Within r²SCAN, Sr2In2Sn3 in C2/m is found to have a nearest neighbours (Sn–Sn) of 2.94 Å, a nearest neighbours (In–Sn) of 2.99 Å and a nearest neighbours (Sr–In) of 3.45 Å.